First-principles data

Q: What does r²SCAN give for an O atom (neighbours Ga at 1.95 Å (which has 3 O), In at 2.14 Å (5 O), In at 2.15 Å (6 O), In at 2.36 Å (6 O); 3.03 Å from the defect) at an O vacancy holding one H (charge +1; as H on metal; the missing O was bonded to 1 In, 1 Ga and 2 Zn; nearest metals Ga at 1.9 Å, Zn at 2.3 Å, In at 2.5 Å, Zn at 2.6 Å and Ga at 3.2 Å) in a-InGaZnO (In:Ga:Zn = 3:2:1) (remark: not checked against measurements; a learned potential made the glass; includes a lasting rearrangement of the glass; without the cell's charged background, about 0.2 eV higher per unit of positive charge; with the core hole its sign may differ)?
A: The initial-state O 1s core-level binding energy shift relative to the O average in the defect-free film is 0.98 eV and the initial-state O 1s core-level shift (CLS) from the same atom's binding energy in the pristine structure is 1.04 eV.

Task: estimate the r²SCAN result for an O atom (bonded to 1 In and 3 Zn; to 1 In and 4 Zn without the defect; 2.90 Å from the defect) at interstitial H (charge -1; as H on metal; nearest metals Zn at 1.6 Å, Zn at 1.7 Å, Zn at 2.9 Å, Zn at 3.2 Å and Zn at 3.2 Å) in amorphous In-Zn oxide (In:Zn = 1:5) (remark: not checked against measurements; a learned potential made the glass; usually not the lowest form at this charge; includes a lasting rearrangement of the glass; without the cell's charged background, about 0.2 eV higher per unit of positive charge; with the core hole its sign may differ).
Answer: initial-state O 1s core-level binding energy shift relative to the O average in the defect-free film -0.07 eV and initial-state O 1s core-level shift (CLS) from the same atom's binding energy in the pristine structure -0.39 eV